Formula, Case, Functional, Remark, ¹⁷⁷Hf isotropic hyperfine parameter a_iso [MHz], Axial part (A∥ − A_iso)/2 of the ¹⁷⁷Hf hyperfine tensor [MHz]
baddeleyite-type HfO2, "N(O)–Zr(Hf) complex, charge 0, spin 1/2, on the O site with 3 Hf at a mean 2.08 Å, about C1 symmetry, nucleus: Hf with 6 O at 2.04 to 2.23 Å and 1 N at 2.10 Å, 2.1 Å from the atom with the most spin", r2SCAN on HSE06 geometries, this charge is never the stable one; the isotropic part lacks core polarization, -27.1, -0.91